At the LAK on r²SCAN geometries level, an O atom (bonded to 2 In and 1 Ga; 3.07 Å from the defect) at interstitial H (charge -1; as a hydroxyl; nearest metals In at 2.5 Å, Ga at 2.7 Å, In at 2.8 Å, In at 2.8 Å and Ga at 2.9 Å) in amorphous indium gallium oxide with an atomic In:Ga ratio of 2:1 (remark: such values missed their lab check; a learned potential made the glass; it may ionize in a larger cell; metals trap two of the electrons, and in HSE06 such forms are almost never as stable as charge +1; includes a lasting rearrangement of the glass) shows a quadrupole coupling C_Q of ¹⁷O of 4.59 MHz.
At the DFT-r2SCAN level, an O atom (bonded to 1 In and 2 Ga; 3.35 Å from the defect) at an O vacancy (charge 0; the missing O was bonded to 2 Ga and 2 Zn; nearest metals Ga at 1.3 Å, Zn at 1.8 Å, Zn at 2.0 Å, Ga at 2.4 Å and Ga at 3.2 Å) in amorphous mixed oxide of indium, gallium and zinc in the atomic proportions 1:2:1 (remark: such values missed their lab check; a learned potential made the glass; includes a lasting rearrangement of the glass; the sign means little, as η is near 1) shows a quadrupole coupling C_Q of ¹⁷O of 3.31 MHz and a field-gradient asymmetry η of 1.
At the HSE06 on r²SCAN geometries level, an O atom (bonded to 2 In and 1 Ga; 3.75 Å from the defect) at an O vacancy (charge +2; the missing O was bonded to 1 In and 2 Ga; nearest metals Ga at 2.0 Å, Ga at 2.3 Å, In at 2.5 Å, Ga at 2.9 Å and Ga at 3.1 Å) in amorphous indium gallium oxide with an atomic In:Ga ratio of 1:2 (remark: such values missed their lab check; a learned potential made the glass) shows a quadrupole coupling C_Q of ¹⁷O of -4.54 MHz.
According to r²SCAN with semicore states, an O atom (bonded to 4 Ga at 1.87 to 2.20 Å) in amorphous gallium zinc oxide with an atomic Ga:Zn ratio of 5:1 (melt-quench model no. 4, without defects) (remark: such values missed their lab check; a learned potential made the glass; the sign means little, as η is near 1) has a quadrupole coupling C_Q of ¹⁷O of -3.06 MHz.
According to LAK on r²SCAN geometries, an O atom (bonded to 2 In and 1 Ga; to 2 In, 1 Ga and 1 Zn without the defect; 2.61 Å from the defect) at an O vacancy holding one H (charge -1; as H on metal; the missing O was bonded to 1 In, 1 Ga and 2 Zn; nearest metals In at 2.0 Å, Zn at 2.0 Å, Zn at 2.1 Å, Ga at 2.2 Å and Zn at 3.4 Å) in amorphous mixed oxide of indium, gallium and zinc in the atomic proportions 1:1:2 (remark: such values missed their lab check; a learned potential made the glass; metals trap two of the electrons, and in HSE06 such forms are almost never as stable as charge +1) has a quadrupole coupling C_Q of ¹⁷O of 4.09 MHz.
According to r²SCAN with semicore states, an O atom (bonded to 1 In and 3 Zn at 1.93 to 2.21 Å) in amorphous mixed oxide of indium, gallium and zinc in the atomic proportions 2:1:2 (melt-quench model no. 5, without defects) (remark: such values missed their lab check; a learned potential made the glass) has a quadrupole coupling C_Q of ¹⁷O of 1.70 MHz.
According to LAK on r²SCAN geometries, an O atom (bonded to 2 In, 1 Ga and 1 Zn; 3.28 Å from the defect) at interstitial H (charge +1; as a hydroxyl; nearest metals In at 2.5 Å, In at 2.6 Å, In at 2.7 Å, Ga at 2.7 Å and Zn at 3.0 Å) in amorphous mixed oxide of indium, gallium and zinc in the atomic proportions 5:1:6 (remark: such values missed their lab check; a learned potential made the glass) has a quadrupole coupling C_Q of ¹⁷O of -2.09 MHz.
According to LAK on r²SCAN geometries, an O atom (bonded to 3 In and 1 Ga; to 2 In and 1 Ga without the defect; 2.93 Å from the defect) at an O vacancy holding one H (charge +1; as H on metal; the missing O was bonded to 2 In, 1 Ga and 1 Zn; nearest metals Ga at 1.7 Å, In at 2.2 Å, In at 2.3 Å, Zn at 2.7 Å and Ga at 3.2 Å) in amorphous mixed oxide of indium, gallium and zinc in the atomic proportions 3:1:1 (remark: such values missed their lab check; a learned potential made the glass; includes a lasting rearrangement of the glass) has a quadrupole coupling C_Q of ¹⁷O of 3.29 MHz.
At the DFT-r2SCAN level, an O atom (bonded to 2 Ga and 1 Zn; 2.56 Å from the defect) at an O vacancy (charge 0; the missing O was bonded to 3 Ga; nearest metals Ga at 1.4 Å, Ga at 1.9 Å, Ga at 2.7 Å, Zn at 3.2 Å and Ga at 3.5 Å) in amorphous gallium zinc oxide with an atomic Ga:Zn ratio of 2:1 (remark: such values missed their lab check; a learned potential made the glass; the sign means little, as η is near 1) shows a quadrupole coupling C_Q of ¹⁷O of 4.62 MHz and a field-gradient asymmetry η of 0.92.
At the DFT-r2SCAN level, an O atom (bonded to 1 In and 2 Ga; 3.71 Å from the defect) at interstitial H (charge +1; as a hydroxyl; nearest metals Ga at 2.5 Å, In at 2.6 Å, In at 2.9 Å, Ga at 3.1 Å and Ga at 3.2 Å) in amorphous indium gallium oxide with an atomic In:Ga ratio of 1:1 (remark: such values missed their lab check; a learned potential made the glass) shows a quadrupole coupling C_Q of ¹⁷O of 5.34 MHz and a field-gradient asymmetry η of 0.17.
According to HSE06 on r²SCAN geometries, an O atom (bonded to 1 In and 3 Zn; 2.97 Å from the defect) at an O vacancy (charge 0; the missing O was bonded to 1 In and 3 Zn; nearest metals In at 1.7 Å, Zn at 1.8 Å, Zn at 2.1 Å, Zn at 2.5 Å and In at 3.3 Å) in amorphous In-Zn oxide (In:Zn = 1:3) (remark: such values missed their lab check; a learned potential made the glass; it may ionize in a larger cell) has a quadrupole coupling C_Q of ¹⁷O of 4.63 MHz.
According to LAK on r²SCAN geometries, an O atom (bonded to 4 In; 3.22 Å from the defect) at an O vacancy holding two H (charge +2; as one H on metal and a hydroxyl; the missing O was bonded to 2 In and 2 Zn; nearest metals Zn at 1.9 Å, In at 2.4 Å, Zn at 2.7 Å, In at 2.7 Å and Zn at 3.1 Å) in amorphous indium zinc oxide with an atomic In:Zn ratio of 1:2 (remark: such values missed their lab check; a learned potential made the glass) has a quadrupole coupling C_Q of ¹⁷O of 1.87 MHz.
According to LAK on r²SCAN geometries, an O atom (bonded to 3 Ga at 1.80 to 2.06 Å) in amorphous mixed oxide of indium, gallium and zinc in the atomic proportions 1:4:1 (melt-quench model no. 7, without defects) (remark: such values missed their lab check; a learned potential made the glass) has a quadrupole coupling C_Q of ¹⁷O of 4.75 MHz.
According to DFT-r2SCAN, an O atom (bonded to 1 In and 2 Ga; 3.05 Å from the defect) at an O vacancy (charge +2; the missing O was bonded to 1 In and 2 Ga; nearest metals Ga at 2.0 Å, In at 2.0 Å, Ga at 3.0 Å, Ga at 3.1 Å and Ga at 3.5 Å) in amorphous mixed oxide of indium, gallium and zinc in the atomic proportions 2:3:1 (remark: such values missed their lab check; a learned potential made the glass) has a quadrupole coupling C_Q of ¹⁷O of 5.22 MHz and a field-gradient asymmetry η of 0.84.
At the HSE06 on r²SCAN geometries level, an O atom (bonded to 3 Ga; 3.16 Å from the defect) at an O vacancy with one H 3.6 Å away (charge -1; as H on metal; the missing O was bonded to 3 In and 1 Ga; the metals nearest to the vacant site are Zn at 1.5 Å, Ga at 1.6 Å, In at 2.5 Å, Zn at 2.8 Å and Zn at 3.5 Å) in amorphous mixed oxide of indium, gallium and zinc in the atomic proportions 3:1:2 (remark: such values missed their lab check; a learned potential made the glass; it may ionize in a larger cell; metals trap two of the electrons, and in HSE06 such forms are almost never as stable as charge +1) shows a quadrupole coupling C_Q of ¹⁷O of 5.48 MHz.
According to DFT-r2SCAN, an O atom (bonded to 2 Ga and 1 Zn; 3.51 Å from the defect) at interstitial H (charge -1; as H on metal; nearest metals In at 1.8 Å, Zn at 2.5 Å, Ga at 2.9 Å, In at 3.1 Å and Ga at 3.1 Å) in melt-quenched amorphous InGaZnO4 (quench rate 3 K/ps) (remark: such values missed their lab check; a learned potential made the glass; usually not the lowest form at this charge; includes a lasting rearrangement of the glass) has a quadrupole coupling C_Q of ¹⁷O of 5.40 MHz and a field-gradient asymmetry η of 0.04.
At the HSE06 on r²SCAN geometries level, an O atom (bonded to 2 In and 1 Zn; 3.49 Å from the defect) at interstitial H (charge -1; as H on metal; nearest metals In at 1.8 Å, Zn at 2.0 Å, In at 2.6 Å, Ga at 3.0 Å and Ga at 3.2 Å) in amorphous In-Ga-Zn oxide (In:Ga:Zn = 4:1:1) (remark: such values missed their lab check; a learned potential made the glass; usually not the lowest form at this charge) shows a quadrupole coupling C_Q of ¹⁷O of 5.82 MHz.
According to HSE06 on r²SCAN geometries, an O atom (bonded to 1 Ga and 3 Zn; to 3 Zn without the defect; 1.97 Å from the defect) at interstitial H (charge -1; as a hydroxyl; nearest metals Zn at 2.4 Å, Zn at 2.5 Å, Zn at 2.6 Å, Zn at 2.6 Å and Ga at 3.2 Å) in amorphous gallium zinc oxide with an atomic Ga:Zn ratio of 1:2 (remark: such values missed their lab check; a learned potential made the glass; metals trap two of the electrons, and in HSE06 such forms are almost never as stable as charge +1; includes a lasting rearrangement of the glass) has a quadrupole coupling C_Q of ¹⁷O of -1.72 MHz.
According to DFT-r2SCAN, an O atom (bonded to 3 In and 1 Zn; 2.86 Å from the defect) at an O vacancy (charge +2; the missing O was bonded to 2 In and 1 Zn; nearest metals Zn at 1.5 Å, In at 2.1 Å, Zn at 2.7 Å, In at 2.9 Å and Zn at 3.1 Å) in amorphous indium zinc oxide with an atomic In:Zn ratio of 2:1 (remark: such values missed their lab check; a learned potential made the glass) has a quadrupole coupling C_Q of ¹⁷O of 1.64 MHz and a field-gradient asymmetry η of 0.43.
According to LAK on r²SCAN geometries, an O atom (bonded to 4 Ga; 3.44 Å from the defect) at an O vacancy holding two H (charge 0; as two H on metals; the missing O was bonded to 3 Ga; nearest metals Ga at 1.9 Å, Ga at 2.2 Å, Ga at 2.6 Å, Ga at 2.7 Å and Ga at 2.9 Å) in Ga2O3 in the amorphous state (remark: such values missed their lab check; a learned potential made the glass) has a quadrupole coupling C_Q of ¹⁷O of 2.33 MHz.
At the r²SCAN with semicore states level, an O atom (bonded to 1 In and 2 Zn at 1.86 to 2.09 Å) in amorphous mixed oxide of indium, gallium and zinc in the atomic proportions 2:1:3 (melt-quench model no. 3, without defects) (remark: such values missed their lab check; a learned potential made the glass) shows a quadrupole coupling C_Q of ¹⁷O of 3.76 MHz.
At the LAK on r²SCAN geometries level, an O atom (bonded to 3 In; 2.83 Å from the defect) at an O vacancy (charge 0; the missing O was bonded to 4 In; nearest metals In at 1.9 Å, In at 2.0 Å, In at 2.4 Å, In at 2.5 Å and In at 3.6 Å) in In2O3 in the amorphous state (remark: such values missed their lab check; a learned potential made the glass; it may ionize in a larger cell) shows a quadrupole coupling C_Q of ¹⁷O of 4.85 MHz.
At the HSE06 on r²SCAN geometries level, an O atom (bonded to 3 In; 2.57 Å from the defect) at interstitial H (charge -1; as a hydroxyl; nearest metals In at 2.6 Å, In at 2.7 Å, In at 3.2 Å, In at 3.2 Å and In at 3.4 Å) in amorphous indium zinc oxide with an atomic In:Zn ratio of 1:1 (remark: such values missed their lab check; a learned potential made the glass; it may ionize in a larger cell; metals trap two of the electrons, and in HSE06 such forms are almost never as stable as charge +1) shows a quadrupole coupling C_Q of ¹⁷O of 5.26 MHz.
According to DFT-r2SCAN, an O atom (bonded to 2 Ga and 1 Zn; 3.08 Å from the defect) at an O vacancy (charge 0; the missing O was bonded to 2 In and 2 Zn; nearest metals Zn at 1.4 Å, In at 1.8 Å, Zn at 2.3 Å, In at 3.1 Å and Zn at 3.2 Å) in amorphous In-Ga-Zn oxide (In:Ga:Zn = 1:3:2) (remark: such values missed their lab check; a learned potential made the glass) has a quadrupole coupling C_Q of ¹⁷O of 5.32 MHz and a field-gradient asymmetry η of 0.33.